formula	method	remark	result
SiH2I adsorbed on the Co/Si-terminated CoSi(100) surface	rev-vdW-DF2	-	shortest bond from adsorbate Si to surface Co 2.24 Å; shortest bond from adsorbate Si to surface Si 2.62 Å; shortest bond from adsorbate H to surface Co 1.59 Å; shortest bond from adsorbate I to surface Co 2.63 Å; shortest bond from adsorbate I to surface Si 3.09 Å; longest Si-H bond length within the adsorbate 1.74 Å
SiCH3/Co(0001) adsorption system	rev-vdW-DF2	-	shortest bond from adsorbate Si to surface Co 2.23 Å; C-H bond length within the adsorbate 1.10 Å; C-Si bond length within the adsorbate 1.87 Å
SiF2I adsorbed on the Co/Si-terminated CoSi2(110) surface	rev-vdW-DF2	some starts fell apart, so it may be short-lived	shortest bond from adsorbate Si to surface Co 2.21 Å; shortest bond from adsorbate I to surface Co 2.64 Å; F-Si bond length within the adsorbate 1.61 Å; Si-I bond length within the adsorbate 2.73 Å